First-principles data

| formula | space group | case | method | remark | result |
|---|---|---|---|---|---|
| C₄H₁₂Br₄FeAs | F-43m, No. 216 | - | DFT-LDA | doubtful | electron effective mass 6.63 electron masses |
| Ag₂SbAlTe₄ | C2, No. 5 | - | PET-OMat-S (machine-learned potential) | - | volume 34.8 Å³ per atom |
| wolframite-type NiMoO₄ | - | at 10 GPa | HSE06 hybrid DFT | - | magnetic moment 0.33 μB per atom |
| MgIn₂O₄ | Cmce, No. 64 | - | LAK | - | electron effective mass 0.24 electron masses |